DFT results

Within PBE, Na3O4P [I-42m] is found to have a theoretical smallest direct gap of 4.003 eV.
Within r²SCAN+rVV10, Br2H4MnO2 [C2/m] (+2% uniaxial strain along [010]) (remark: not the ground state) is found to have a largest spin moment on one atom of 4.540 μB.
AlPd2Si2 [P-3m1] was studied in PBE (remark: doubtful: it includes the strain energy of another functional's geometry), where its energy of formation equals -0.30 eV/atom.
AgCu2In [F-43m] was studied in PBEsol, where its volume equals 15.2 Å³/atom.